First-principles data

Q: What does r2SCAN+rVV10 give for BiSmK2Se4 [P2/m]?
A: The E(VB) − E(VB−1) is 0.20 eV.

Task: estimate the r²SCAN result for BeCa2N2 [I4/mmm].
Answer: E(VB) − E(VB−1) 0.00 eV

Task: estimate the r²SCAN result for WSr2O5 [Pnma].
Answer: E(VB) − E(VB−1) 0.00 eV

Task: estimate the r²SCAN result for PaCsGeO5 [C2/c].
Answer: E(VB) − E(VB−1) 0.17 eV

Q: What does r²SCAN give for AcSiBO5 [P3_121]?
A: The E(VB) − E(VB−1) is 0.38 eV.

Task: estimate the r2SCAN+rVV10 result for C2H6BF4N5 [P-1].
Answer: E(VB) − E(VB−1) 0.12 eV

Q: What does r2SCAN+rVV10 give for ErTbK2Se4 [P2/m]?
A: The E(VB) − E(VB−1) is 0.00 eV.

Q: What does r²SCAN give for SnRbPO4 [P2_1/m]?
A: The E(VB) − E(VB−1) is 0.47 eV.

Q: What does r²SCAN give for PdLa2O4 [Cmce]?
A: The E(VB) − E(VB−1) is 0.00 eV.

Q: What does r²SCAN give for CsZn2BO3F2 [R32]?
A: The E(VB) − E(VB−1) is 0.54 eV.

Q: What does r2SCAN+rVV10 give for C9H6N2O [P-1]?
A: The E(VB) − E(VB−1) is 0.00 eV.

Task: estimate the r2SCAN+rVV10 result for C8H9BrN2O4 [P-1].
Answer: E(VB) − E(VB−1) 0.21 eV

Task: estimate the r²SCAN result for TiPN3 [P-1].
Answer: E(VB) − E(VB−1) 0.69 eV

Q: What does r2SCAN+rVV10 give for MoWTe2Se2 [P3m1]?
A: The E(VB) − E(VB−1) is 0.15 eV.

Q: What does r2SCAN+rVV10 give for TlBCl4 [P-421c]?
A: The E(VB) − E(VB−1) is 0.00 eV.

Q: What does r2SCAN+rVV10 give for K3Tl3PbBr8 [R-3m]?
A: The E(VB) − E(VB−1) is 0.06 eV.